Computed values

We ran r2SCAN-D4/SMD//B3LYP-D4 on HF-induced Si–H bond rupture in SiH(OH)<sub>2</sub>-H in aqueous media (explicit solvation by 3 further H2O, 1 mol dm⁻³ etchant, associative mechanism as an alternative to the lowest route found) (remark: this method missed its lab check; a structure keeps a stray imaginary mode) and found that its Gibbs energy barrier at 25 °C (largest rise from the reactants or any minimum reached first) is 52.7 kJ/mol. We ran HSE06 on r2SCAN geometries on a Zn atom (bonded to 4 O; 3.30 Å from the defect) at an O vacancy holding two H (charge 0; as two H on metals; the missing O was bonded to 2 In and 2 Zn; nearest metals In at 2.0 Å, Zn at 2.0 Å, Zn at 2.2 Å, In at 2.7 Å and Ga at 3.3 Å) in a-InGaZnO<sub>4</sub> cooled at a rate of 3 × 10¹² K/s (remark: such values missed their lab check; a learned potential made the glass) and found that its quadrupole coupling C_Q of ⁶⁷Zn is -18.0 MHz. We ran rev-vdW-DF2 on Ni_Mo in MoSi<sub>2</sub>(10-11) (hexagonal, Si termination, site depth 2.4 Å) and found that its height of Ni above the clean surface's top atoms is -2.53 Å, its displacement of Ni from the lattice site is 0.26 Å, its distance from Ni to the nearest Si is 2.42 Å, its Bader charge of Ni is -0.27 e and its largest displacement of a host atom is 0.37 Å. We ran PBEsol ΔSCF on r2SCAN+rVV10 geometries on a Br atom (bonded to 2 Zr of the surface) of reacted SiBr4 (split into Br3Si (on O and Zr) and Br (on Zr)) on bare monoclinic ZrO2(-111) (coverage 0.75 per nm²) (remark: its lab check passed, but had no case like this; other products may be lower) and found that its core-level Br 3d5/2 binding energy (from the vacuum level of the adsorbate-free surface, calibrated to one measured line) is 73.48 eV.